formula; case; functional; remark; result
Si; Ge_Si–Al_Si complex, charge -1, atom: Si with 3 Si at 2.34 Å and 1 Al at 2.41 Å, 2.4 Å from the defect; HSE06 ΔSCF on r²SCAN geometries; "such values missed their lab check; one k-point can split like atoms by about 0.3 eV; the frozen core may make Si's shifts 10 to 20% too large"; Si 2p BE shift vs. pristine crystal -0.86 eV
(001)Si/SiO2 structure; "Si atom (bonded to 1 F at 1.59 Å, 1 O at 1.62 Å and 2 Si at 2.32 to 2.33 Å; bonded to the added F; 1.3 Å into the Si from the interface) at a Si dangling bond (backed by two Si and one O) with added F (charge 0; 0.7 Å into the Si from the interface) in a stack"; r²SCAN ΔSCF on HSE06 geometries; "atoms' shifts narrowly missed their lab check; one small model of the interface; the frozen core made Si's shifts 12% too large in test molecules"; Si 2p core-level shift relative to the mean binding energy inside defect-free Si 1.85 eV